Simulation summary

[rev-vdW-DF2//r2SCAN+rVV10] OH-terminated amorphous InGaZnO₄ (6.9 OH nm⁻²), bis(ethylcyclopentadienyl)ruthenium adsorbed on a full inhibitor layer of (dimethylamino)trimethylsilane (bound by SiMe3(NMe2) + H* → SiC3H9* + C2H7N; 3.4 per nm²), less one molecule per cell,, 1.16 nm² supercell (remark: not checked against measurements; one patch of a glass that a learned potential made; the slab has a lower form): molecular ΔE_ads (negative for binding) = -0.68 eV
[r2SCAN on r2SCAN+rVV10 geometries] hydroxylated α-cristobalite SiO₂(101) (single silanols, 4.9 OH/nm²), Hf atom (in a molecule with no bond to the surface; bonded to O and 11 C) of intact adsorbed Hf(MeCp)2Me(OMe), adsorbed at an areal density of 0.61/nm²: Hf Bader charge (ground state) = 2.20 e, Hf Bader charge (core-hole state, incl. hole charge) = 2.10 e, change in adsorbate Bader electron population from the ground state to the core-hole state (overestimates electron transfer) = 0.06
[transition-state theory on ωB97M-V//r2SCAN+rVV10] OH-terminated amorphous HfO₂ (6.7 OH nm⁻²), reaction O-H* + Hf(OtBu)4 → O-Hf(OtBu)3* + tBuOH (Hf(OtBu)4 = tetrakis(tert-butoxo)hafnium) at a full inhibitor layer of trimethoxy(propyl)silane (bound by Si(nPr)(OMe)3 + H* → SiC5H13O2* + CH4O; 2.5 per nm²), less one molecule per cell,, 1.19 nm² slab cell, gas phase at 10 Pa (remark: not checked against measurements; from a constrained structure, not a true saddle; one patch of a glass that a learned potential made; the top may be a constrained point on the way into the layer; with estimated vibrations): log10 of the backward rate constant (s⁻¹) at 250 °C = 7.0, log10 of the probability of reaction per gas-surface collision at 250 °C = -9.7
[r2SCAN+rVV10] SiF₂ on clean Ru(0001), molecular adsorption, coverage 0.99 nm⁻²: total Bader charge summed over the adsorbate atoms, net of nuclear charge = 0.22 e, work function change upon adsorption = 0.40 eV
[PBEsol on HSE06 geometries] α-Al2O3 (space group R-3c), Si on Al's site, charge 0, spin 1/2, about C3 symmetry, nucleus: Al with 6 O at 1.80 to 1.98 Å, 3.7 Å from the atom with the most spin, mean of 3 alike (remark: this charge is never the stable one; the isotropic part lacks core polarization): ²⁷Al isotropic hyperfine coupling constant = 17.7 MHz, axial part b of the aluminum-27 hyperfine interaction (A∥ = A_iso + 2b) = 0.84 MHz
[RPBE] adsorbed Al atom on Sc-terminated ScAl(111) (CsCl type), lowest-energy termination, no surface reconstruction (remark: not checked against measurements; this ideal face wouldn't be stable in equilibrium): effective formation energy with chemical potentials set by the stoichiometric bulk crystal at 300 °C = -0.11 eV
[PBEsol on r2SCAN geometries] AlN (space group P6₃mc), C_N at the (0001) I1 stacking fault, charge state -1 (remark: not checked against measurements): dopant segregation energy at the site closest to the fault plane, taken from the side of the polar fault with the lower dopant energy, negative values meaning segregation is favored = 0.019 eV, dopant segregation energy at the most favorable site near the fault, taken from the side of the polar fault with the lower dopant energy, negative values meaning segregation is favored = 0.006 eV
[PBEsol + Landauer transport] Ni at the Σ9 (221)[1-10] symmetric tilt grain boundary in fcc Cu, substituting for Cu, 1.3 solute atoms per nm² (remark: the same calculation in r2SCAN missed its lab check on pure metals' clean boundaries; the solute hardly binds there; the solute's site lies off the boundary plane; may not be converged): increase in resistance-area product over the clean boundary = 0.017 fΩ m², resistance–area product (RA) = 0.264 fΩ m², mean electron reflection probability = 23.1 %, Landauer conductance divided by cross-sectional area = 0.8761 ×10¹⁵ S/m²
[r2SCAN+rVV10] HfO₂:N in the monoclinic P21/c phase, N on 3.12% of the anion sublattice, compensating V_O on 1.56% of sites, epitaxially constrained to the polar phase's 0% biaxially strained (111) plane, in its own most stable orientation, Hf₃₂O₆₁N₂ cell (remark: the monoclinic phase is strongly distorted): volume per cation = 34.94 Å³, σ∥ (mean in-plane stress, tensile positive) = 3.1 GPa
[DD-PBE0 on HSE06 geometries] Si-I, Fe-H pair (Feᵢ–Hᵢ), charge +1, spin 1, about Cs symmetry, nucleus: Si with 4 Si at 2.34 to 2.53 Å and 1 Fe at 2.35 Å, 2.35 Å from the atom with the most spin: atomic spin population (Voronoi partitioning) = 0.019 electrons
[ωB97M-V//ωB97X-D3(BJ)] H-loss channel forming InHF⁻ in DEA to gaseous InH₂F (remark: not checked against measurements): thermochemical threshold at 0 K = 0.97 eV